DFT results

With r²SCAN + SOC, we obtain for the barium palladium fluoride BaPdF₄ in I4/mcm (remark: The undoped crystal's own electrons and holes change the coefficient by 10 μV/K or more up to 10¹⁸ per cm³ at 900 K, and the second set's often at heavier doping and lower temperature too. Those values hang on the gap, and on giving electrons and holes the same relaxation time. r2SCAN usually makes a gap too narrow. HSE06 gives these bands a gap of 3.75 eV; The holes are so heavy that they may hop rather than move in bands, which the calculation assumes) a undoped Seebeck coefficient (900 K) of -927 μV/K.
Calculations on Mg₂P₄SiSn in I-4 (at 600 K) with r2SCAN yield a frequency below which heat is carried (50%) of 51 cm-1 and a frequency below which heat is carried (90%) of 155 cm-1.